{"formula": "Ba2Pd6SnSi", "sg": "C2/m", "xc": "r2SCAN", "Im ε_inter at ħω = 0.5 eV": 34, "Im ε_inter at ħω = 0.75 eV": 22, "Im ε_inter at ħω = 1 eV": 18, "Im ε_inter at ħω = 1.25 eV": 17, "Im ε_inter at ħω = 1.5 eV": 16, "Im ε_inter at ħω = 2 eV": 18}
{"formula": "monoclinic Au1 Ca4 Ga1", "sg": "#15", "xc": "r2SCAN", "Im ε_inter at ħω = 3 eV": 2.9, "Im ε_inter at ħω = 5 eV": 4.0}